DFT results

rock salt lead(II) sulfide, K substitutional on Pb, chemical potentials referenced to the elemental phases by r2SCAN+rVV10 with HSE06 band edges (remark: not checked against measurements) → formation energy with Fermi level in mid gap -1.43 eV, most stable charge with Fermi level in mid gap -1 e
a-GaZnO (Ga:Zn = 5:1), O atom (bonded to 2 Ga and 1 Zn; 2.75 Å from the defect) at an O vacancy holding two H (charge 0; as two H on metals; the missing O was bonded to 3 Ga; nearest metals Ga at 1.7 Å, Ga at 1.9 Å, Ga at 2.0 Å, Ga at 3.2 Å and Zn at 3.2 Å) by LAK on r2SCAN geometries (remark: such values missed their lab check; a learned potential made the glass; includes a lasting rearrangement of the glass) → quadrupole coupling C_Q of ¹⁷O -5.23 MHz
β-Ga2O3 [C2/m], Li on Ga's site next to N on O's site, charge +1, spin 1, on the Ga site with 4 O at a mean 1.84 Å and the O site with 3 Ga at a mean 1.91 Å, about C1 symmetry, nucleus: Ga with 5 O at 1.92 to 2.04 Å and 1 N at 2.20 Å, 2.2 Å from the atom with the most spin by DD-PBE0 on HSE06 geometries → net spin on the atom (in its Voronoi cell) 0.035 electrons
monoclinic HfO2(-111) bearing 2.3 terminal OH and 2.3 bridging OH per nm² (hydroxylated), reaction O-H* + BBr3 → O-BBr2* + HBr (first ligand exchange), 1.31 nm² surface cell by r2SCAN+rVV10 → highest occupied level of the slab (before the step, relative to vacuum) -7.02 eV, lowest unoccupied level of the slab (before the step, relative to vacuum) -2.18 eV, highest occupied level of the slab (after the step, with any gaseous product gone, relative to vacuum) -7.02 eV, lowest unoccupied level of the slab (after the step, with any gaseous product gone, relative to vacuum) -2.22 eV
GaF3(01-12) + 1 GaF3 unit, ligand transfer F* + SiCl2(CH3)2 → Cl* + SiFCl(CH3)2, which hands Cl to the added Ga atom (originally bonded to 6 F), surface unit cell of 2.01 nm² by transition-state theory on r2SCAN+rVV10 (remark: this method missed its lab check on barriers; a bond has opened before the start, over an unknown barrier; a higher saddle may lie on the way; the barrier may be largely the molecule's release from another site) → log10 of the rate constant of crossing the barrier in s⁻¹ (from the adsorbed state, 150 °C) -2.2, log10 of the rate constant of crossing the barrier in s⁻¹ (from the adsorbed state, 250 °C) 0.7, log10 of the rate constant of crossing the barrier in s⁻¹ (from the adsorbed state, 350 °C) 2.6
hydroxylated wurtzite ZnO(0001), with 5.6 bridging OH per nm², surface Zn atom (bonded to 5 O, and to Cl of the adsorbate; 1.0 Å below the adsorbate-free surface's top heavy atom) beside intact adsorbed BCl3, coverage 0.92 per nm² by r2SCAN+rVV10 (remark: the slab has an unscreened polarization field; at best metastable, as a reacted form is lower; a bond of the surface opens) → shortest bond length Zn-O 2.07 Å, longest bond length Zn-O 2.21 Å, bond length Zn-Cl (to the adsorbate) 2.61 Å
Ge(111) with a monolayer of H (one on each outermost Ge atom), etch step (*Ge)SiBr3 + HCl(g) → *GeH + SiBr3Cl(g) (HCl breaking the last Si-Ge back bond), 1.25 nm² supercell by transition-state theory on HSE06-D3(BJ)//r2SCAN+rVV10 with a ωB97M-V cluster correction (remark: r2SCAN+rVV10 missed its lab check on barriers) → log10 of the rate of crossing the barrier in s⁻¹ (from the gas at 1 Torr, per free site, 25 °C) -33.4, log10 of the rate of crossing the barrier in s⁻¹ (from the gas at 1 Torr, per free site, 250 °C) -17.9, log10 of the rate of crossing the barrier in s⁻¹ (from the gas at 1 Torr, per free site, 600 °C) -9.5, log10 of the rate constant of crossing the barrier in s⁻¹ (from the adsorbed state, 25 °C) -28.4, log10 of the rate constant of crossing the barrier in s⁻¹ (from the adsorbed state, 250 °C) -11.6
Ge-H bond oxidation by H2O2 in water (SiGe cluster model Ge(SiH3)2(OH)-H), reactants plus 3 explicit H2O, etchant conc. 1 M, multistep oxidative route by ωB97M-V/C-PCM//B3LYP-D4 (remark: this method missed its lab check; the change with temperature is unreliable; probably too high, as this functional overestimates saddles with a long O-O bond; ωB97M-V's barriers for Ge and SiGe are far above those from measured etch rates) → log10 of the Eyring rate per bond in s⁻¹ (80 °C, 1 mol/L of etchant) -11.4